| formula | space group | case | theory | result |
|---|---|---|---|---|
| In6AlAs2Sb5 | Cm | neutral V_In (site 5 of 6), 42-atom cell | r2SCAN | avg. 1NN radial relaxation around the defect (+ outward, − inward) -0.667 Å; largest host-atom relaxation distance 2.448 Å |
| Ti3WSi8 | C222 | neutral V_Si (next to 5 Si, 3 Ti and 2 W), 24-atom cell | r2SCAN | density of states within about 0.4 eV of the Fermi energy 0.388 states/eV per atom |